* Co(CH2CHCH2)(CO)3(ad) → Co(CH2CHCH)(CO)3(ad) + H(ad) on Co/Si-terminated CoSi(100) precovered with 14.1 × 10¹⁴ Si atoms/cm², 1.56 nm² of surface per periodic cell: RPBE//rev-vdW-DF2 (remark: the surface itself rearranges; the clean surface was searched harder than the layer; the clean surface's cell may differ in width; it binds differently on the clean surface) transition-state energy relative to that on the clean surface, both referenced to the gas phase 1.11 eV
* β-CSi, palladium on the carbon site: HSE06 (remark: less sure for a partly filled d or f shell) ε(1+/2+) − E_v 1.67 eV, E_c − ε(1+/2+) 0.56 eV, ε(0/1+) − E_v 2.01 eV, E_c − ε(0/1+) 0.22 eV
* LaRhSi (P213, #198), r²SCAN geometry: PBEsol resistivity–mean free path product, constant-λ approximation 38.3 ×10⁻¹⁶ Ω m²
* gaseous ZrHCl⁻, doublet, anion of: chlorohydridozirconium: B2GP-PLYP-D3(BJ)//ωB97X-D3(BJ) change in electronic energy from doublet to quartet 0.29 eV